Relaxed structures from a DFT study of HCOOH adsorbed on hydroxylated monoclinic HfO2(001), with 7.6 bridging OH per nm²

They can include metastable forms and reference structures, such as a clean host or a free molecule. Learned potentials proposed many of the starting structures, and made any amorphous part.

A slab (CH18Hf32O74), relaxed in r2SCAN+rVV10 with the first 36 atoms held:
125
Lattice="10.179 0 0 0 10.3684 0 0 0 28" pbc="T T F"
H 3.292 1.962 5
H 8.381 1.962 5.001
H 3.289 7.146 5
H 8.379 7.145 5
O 3.831 1.323 5.473
O 8.92 1.323 5.473
O 3.829 6.508 5.472
O 8.919 6.507 5.472
H 0.565 0.193 5.641
H 5.654 0.192 5.641
H 0.564 5.377 5.64
H 5.653 5.374 5.643
O 4.339 3.885 5.775
O 9.429 3.885 5.775
O 4.34 9.069 5.774
O 9.429 9.069 5.774
O 1.188 0.791 6.1
O 6.277 0.791 6.099
O 1.187 5.975 6.099
O 6.276 5.973 6.1
Hf 2.993 4.966 6.691
Hf 8.083 4.966 6.691
Hf 2.994 10.15 6.691
Hf 8.083 10.15 6.691
Hf 5.069 2.405 6.925
Hf 10.159 2.406 6.925
Hf 5.069 7.59 6.924
Hf 10.158 7.59 6.924
O 1.733 3.438 7.218
O 6.823 3.437 7.218
O 1.733 8.621 7.218
O 6.823 8.621 7.218
O 3.591 1.225 8.029
O 8.681 1.225 8.029
O 3.591 6.409 8.028
O 8.681 6.409 8.028
O 4.033 3.886 8.308
O 9.125 3.886 8.308
O 4.036 9.073 8.314
O 9.121 9.07 8.318
O 0.819 1.634 8.826
O 5.903 1.645 8.842
O 0.821 6.821 8.822
O 5.902 6.833 8.835
Hf 2.462 2.769 9.198
Hf 7.555 2.773 9.201
Hf 2.463 7.955 9.199
Hf 7.547 7.962 9.211
Hf 4.701 5.398 9.646
Hf 4.712 0.212 9.667
Hf 9.786 0.219 9.655
Hf 9.784 5.408 9.65
O 1.285 4.249 9.947
O 6.389 4.261 9.936
O 1.289 9.432 9.954
O 6.398 9.45 9.962
O 3.131 1.326 10.609
O 8.218 1.327 10.604
O 3.133 6.51 10.587
O 8.213 6.515 10.6
O 3.612 3.84 10.862
O 8.711 3.84 10.866
O 3.622 9.021 10.875
O 8.717 9.033 10.902
O 0.379 0.926 11.509
O 0.37 6.118 11.506
O 5.451 6.08 11.524
O 5.446 0.887 11.561
Hf 7.147 4.949 11.811
Hf 2.054 4.969 11.797
Hf 2.043 10.128 11.816
Hf 7.172 10.14 11.866
Hf 4.263 2.393 12.262
Hf 9.363 2.386 12.268
Hf 4.314 7.583 12.263
Hf 9.37 7.587 12.293
O 5.922 3.506 12.602
O 0.858 8.702 12.649
O 5.987 8.674 12.618
O 0.832 3.552 12.651
O 2.669 1.273 13.21
O 7.816 1.306 13.186
O 2.733 6.467 13.152
O 7.797 6.469 13.175
O 3.152 3.955 13.411
O 8.24 3.953 13.408
O 3.189 9.117 13.418
O 8.295 9.157 13.514
O 10.117 1.734 14.221
O 4.916 1.782 14.249
O 10.12 6.851 14.222
O 5.016 6.944 14.265
Hf 6.72 2.75 14.507
Hf 1.642 2.807 14.486
Hf 1.668 7.917 14.529
Hf 6.802 7.946 14.556
Hf 3.791 0.145 14.747
Hf 3.759 5.406 14.768
Hf 8.834 5.356 14.786
Hf 8.842 0.273 14.976
O 5.567 4.404 15.337
O 5.568 9.599 15.255
O 0.49 4.384 15.359
O 0.428 9.401 15.368
O 7.193 1.182 15.628
H 6.203 10.326 15.569
O 7.504 6.438 15.722
O 2.404 6.46 15.71
O 2.442 1.291 15.796
H 1.115 5.008 15.784
H 6.201 5.018 15.764
O 8.041 3.723 15.927
O 2.928 3.822 15.945
O 2.928 9.04 15.977
O 7.944 9.013 16.067
H 0.806 9.689 16.229
H 3.506 3.202 16.396
H 8.525 3.086 16.47
H 3.404 8.433 16.548
H 8.488 8.367 16.524
H 1.989 0.873 16.575
O 9.493 1.205 16.879
O 1.103 0.223 17.789
C 0.083 0.934 17.852
H 9.99 1.389 18.819

A slab (CH18Hf32O74), relaxed in r2SCAN+rVV10 with the first 36 atoms held:
125
Lattice="10.179 0 0 0 10.3684 0 0 0 28" pbc="T T F"
H 3.292 1.962 5
H 8.381 1.962 5.001
H 3.289 7.146 5
H 8.379 7.145 5
O 3.831 1.323 5.473
O 8.92 1.323 5.473
O 3.829 6.508 5.472
O 8.919 6.507 5.472
H 0.565 0.193 5.641
H 5.654 0.192 5.641
H 0.564 5.377 5.64
H 5.653 5.374 5.643
O 4.339 3.885 5.775
O 9.429 3.885 5.775
O 4.34 9.069 5.774
O 9.429 9.069 5.774
O 1.188 0.791 6.1
O 6.277 0.791 6.099
O 1.187 5.975 6.099
O 6.276 5.973 6.1
Hf 2.993 4.966 6.691
Hf 8.083 4.966 6.691
Hf 2.994 10.15 6.691
Hf 8.083 10.15 6.691
Hf 5.069 2.405 6.925
Hf 10.159 2.406 6.925
Hf 5.069 7.59 6.924
Hf 10.158 7.59 6.924
O 1.733 3.438 7.218
O 6.823 3.437 7.218
O 1.733 8.621 7.218
O 6.823 8.621 7.218
O 3.591 1.225 8.029
O 8.681 1.225 8.029
O 3.591 6.409 8.028
O 8.681 6.409 8.028
O 4.035 3.888 8.312
O 9.123 3.887 8.313
O 4.034 9.071 8.311
O 9.124 9.072 8.309
O 0.815 1.645 8.835
O 5.904 1.642 8.834
O 0.813 6.828 8.836
O 5.905 6.826 8.834
Hf 2.464 2.772 9.203
Hf 7.551 2.772 9.203
Hf 2.462 7.956 9.202
Hf 7.553 7.955 9.202
Hf 4.698 0.217 9.655
Hf 9.79 0.217 9.653
Hf 4.7 5.403 9.655
Hf 9.789 5.401 9.657
O 1.299 4.26 9.944
O 6.387 4.259 9.949
O 1.3 9.445 9.944
O 6.385 9.44 9.946
O 3.128 1.327 10.598
O 8.219 1.325 10.596
O 3.13 6.511 10.597
O 8.216 6.51 10.603
O 3.624 3.838 10.877
O 8.71 3.838 10.88
O 3.623 9.023 10.878
O 8.713 9.02 10.867
O 0.359 0.9 11.536
O 5.452 0.904 11.53
O 0.36 6.083 11.533
O 5.452 6.091 11.535
Hf 2.057 4.948 11.818
Hf 7.142 4.948 11.822
Hf 2.055 10.131 11.821
Hf 7.149 10.138 11.811
Hf 4.289 2.398 12.274
Hf 9.381 2.4 12.275
Hf 4.283 7.584 12.276
Hf 9.377 7.582 12.27
O 0.864 3.508 12.62
O 5.957 3.501 12.623
O 0.862 8.682 12.615
O 5.946 8.701 12.632
O 2.711 1.282 13.172
O 7.8 1.284 13.171
O 2.709 6.465 13.169
O 7.794 6.47 13.189
O 3.174 3.947 13.438
O 8.267 3.956 13.445
O 3.167 9.131 13.439
O 8.267 9.138 13.414
O 5.006 1.745 14.269
O 10.083 1.776 14.27
O 4.996 6.944 14.271
O 10.08 6.937 14.266
Hf 1.678 2.762 14.542
Hf 6.77 2.752 14.548
Hf 1.667 7.949 14.547
Hf 6.768 7.96 14.522
Hf 3.74 0.212 14.796
Hf 8.842 0.206 14.784
Hf 3.74 5.402 14.789
Hf 8.838 5.393 14.794
O 0.48 4.41 15.326
O 5.558 4.383 15.319
O 0.513 9.621 15.291
O 5.556 9.575 15.351
O 2.397 1.299 15.72
O 7.499 1.293 15.723
H 6.184 5.016 15.729
O 7.413 6.426 15.736
O 2.384 6.476 15.714
H 6.196 10.203 15.748
H 1.102 5.029 15.766
H 1.124 10.232 15.752
O 8.045 8.979 15.881
O 2.911 3.854 15.993
O 8.013 3.855 16.004
O 2.916 9.028 15.995
H 3.439 3.217 16.48
H 8.527 3.209 16.494
H 3.441 8.39 16.483
H 8.049 8.758 16.842
H 7.266 6.39 17.256
O 7.105 6.278 18.266
O 7.945 8.363 18.47
C 7.482 7.336 18.934
H 7.337 7.208 20.015

A slab (CH18Hf32O74), relaxed in r2SCAN+rVV10 with the first 36 atoms held:
125
Lattice="10.179 0 0 0 10.3684 0 0 0 28" pbc="T T F"
H 3.292 1.962 5
H 8.381 1.962 5.001
H 3.289 7.146 5
H 8.379 7.145 5
O 3.831 1.323 5.473
O 8.92 1.323 5.473
O 3.829 6.508 5.472
O 8.919 6.507 5.472
H 0.565 0.193 5.641
H 5.654 0.192 5.641
H 0.564 5.377 5.64
H 5.653 5.374 5.643
O 4.339 3.885 5.775
O 9.429 3.885 5.775
O 4.34 9.069 5.774
O 9.429 9.069 5.774
O 1.188 0.791 6.1
O 6.277 0.791 6.099
O 1.187 5.975 6.099
O 6.276 5.973 6.1
Hf 2.993 4.966 6.691
Hf 8.083 4.966 6.691
Hf 2.994 10.15 6.691
Hf 8.083 10.15 6.691
Hf 5.069 2.405 6.925
Hf 10.159 2.406 6.925
Hf 5.069 7.59 6.924
Hf 10.158 7.59 6.924
O 1.733 3.438 7.218
O 6.823 3.437 7.218
O 1.733 8.621 7.218
O 6.823 8.621 7.218
O 3.591 1.225 8.029
O 8.681 1.225 8.029
O 3.591 6.409 8.028
O 8.681 6.409 8.028
O 4.034 3.886 8.309
O 9.123 3.885 8.308
O 4.039 9.072 8.31
O 9.12 9.072 8.318
O 0.81 1.646 8.838
O 5.909 1.64 8.836
O 0.816 6.829 8.831
O 5.903 6.829 8.831
Hf 2.463 2.769 9.197
Hf 7.556 2.771 9.205
Hf 2.464 7.957 9.199
Hf 7.546 7.962 9.206
Hf 4.694 5.403 9.649
Hf 9.79 5.401 9.648
Hf 4.712 0.213 9.66
Hf 9.785 0.219 9.662
O 1.297 4.258 9.936
O 6.384 4.257 9.937
O 1.3 9.453 9.93
O 6.394 9.444 9.968
O 3.135 1.325 10.598
O 8.209 1.328 10.631
O 3.129 6.511 10.591
O 8.216 6.514 10.594
O 3.614 3.839 10.87
O 8.711 3.833 10.865
O 3.63 9.022 10.869
O 8.71 9.032 10.895
O 0.359 0.898 11.533
O 5.458 0.904 11.545
O 0.354 6.082 11.521
O 5.459 6.095 11.513
Hf 2.044 4.942 11.811
Hf 7.154 4.965 11.792
Hf 2.052 10.119 11.811
Hf 7.162 10.14 11.864
Hf 4.254 2.383 12.258
Hf 9.374 2.386 12.291
Hf 4.303 7.584 12.264
Hf 9.376 7.586 12.274
O 0.84 3.515 12.624
O 5.917 3.533 12.612
O 0.884 8.652 12.576
O 5.981 8.679 12.628
O 2.682 1.266 13.165
O 2.731 6.448 13.151
O 7.797 6.472 13.168
O 7.778 1.29 13.273
O 3.155 3.928 13.438
O 8.241 3.964 13.4
O 3.182 9.115 13.419
O 8.305 9.154 13.5
O 4.974 1.756 14.227
O 10.083 1.754 14.244
O 10.109 6.897 14.226
O 5.016 6.922 14.255
Hf 6.699 2.815 14.456
Hf 1.699 7.907 14.494
Hf 6.784 7.935 14.544
Hf 1.669 2.762 14.564
Hf 3.717 0.21 14.78
Hf 3.746 5.39 14.779
Hf 8.853 5.38 14.768
Hf 8.882 0.242 14.931
O 0.495 9.502 15.191
O 0.494 4.409 15.35
O 5.568 4.415 15.34
O 5.517 9.538 15.303
O 2.448 1.34 15.725
H 6.213 5.057 15.714
O 7.506 6.441 15.72
O 2.405 6.467 15.706
O 7.199 1.236 15.784
O 8.044 3.727 15.847
H 1.121 5.028 15.778
H 6.12 10.159 15.762
H 0.967 9.958 15.909
O 2.93 3.866 16.005
O 2.868 9.029 15.982
O 7.942 9.022 16.032
H 3.447 3.199 16.462
H 3.406 8.398 16.466
H 8.409 8.416 16.611
H 7.441 1.502 16.725
H 8.12 3.449 16.771
O 9.684 0.787 16.887
C 9.298 1.439 17.907
O 8.194 1.998 18.041
H 10.027 1.499 18.731
